{"compound": "reaction Ti(CH3CH(CH3)O)4* → Ti(CH3CH(CH3)O)3(CH3C(CH3)O)* + H* on Si-terminated C54-TiSi2(111) precovered with 7.7 Cl per nm²", "system": "periodic surface cell of 1.82 square nanometres", "method": "harmonic transition-state theory on rev-vdW-DF2", "remark": "this method missed its lab check on clean surfaces' barriers; the surface itself rearranges; the layer rearranges into a higher form than its reference, and a lower one may exist; may include a further rebuilding of the surface; any barrier to entering the layer is left out; may be too fast, as any rise to the separated fragments isn't counted", "log10 of the reaction probability per collision from the gas (300 °C, if the layer doesn't block it)": -13.1}
{"compound": "Rh(acac)(CO)2(a) → Rh(acac)(CO)(a) + CO(a) over Rh(211) carrying a preadsorbed O layer of 7.9 per nm²", "system": "1.78 nm² cell, acac: acetylacetonate", "method": "harmonic transition-state theory on rev-vdW-DF2", "remark": "this method missed its lab check on clean surfaces' barriers; may be too fast, as any rise to the separated fragments isn't counted", "log10 of the reaction probability per collision from the gas (300 °C, if the layer doesn't block it)": -1.0}
{"compound": "reaction Ru(C6H6)(chd)* → Ru(chd)* + C6H6* on Ru(10-15) precovered with 5.9 CO per nm²", "system": "1.69 nm² cell, chd: 1,3-cyclohexadiene", "method": "harmonic transition-state theory on optB88-vdW//rev-vdW-DF2", "remark": "the same calculation in rev-vdW-DF2 missed its lab check on clean surfaces' barriers; the barrier may be too high, as the path starts above the reactants' lowest state; any barrier to entering the layer is left out; may be too fast, as any rise to the separated fragments isn't counted", "log10 of the reaction probability per collision from the gas (300 °C, if the layer doesn't block it)": 0.0}
{"compound": "the reaction WO2Cl2* → WOCl2* + O* on Si-terminated tetragonal WSi2(112) precovered with 4.8 CH3 per nm²", "system": "1.24 nm² cell", "method": "harmonic transition-state theory on RPBE//rev-vdW-DF2", "remark": "the saddle has no imaginary mode on a rigid slab; the surface itself rearranges; the layer rearranges into a higher form than its reference, and a lower one may exist; may be too fast, as any rise to the separated fragments isn't counted", "log10 of the reaction probability per collision from the gas (300 °C, if the layer doesn't block it)": -19.0}